Calculated properties

monoclinic C₆H₅ClN₂O₂ (No. 7) (at a pressure of 1.5 GPa) was studied in mTASK, where its calculated smallest direct gap equals 2.065 eV.